Formula	Space group	Functional	Result
K3Sr2NpS6	C2/m	r2SCAN+rVV10	strontium electric field gradient (Vzz) 3.08 ×10²¹ V/m²; asymmetry parameter η of the Sr EFG tensor 0.07; absolute value of eQV_zz/h at the strontium nucleus 22.7 MHz; highest-frequency Sr NQR line 3.79 MHz
YNb2Ru2	I4/mmm	r2SCAN	CIELAB lightness 75; a* (CIELAB colour) 3; color parameter b* -2; C* (CIELAB color) 4